Computed values

Q: What does PBE give for Sn2GeTe3 [P-3m1] (remark: doubtful: the gap is so narrow that the bands may be crossed or inverted)?
A: The theoretical band gap is 0.1 eV.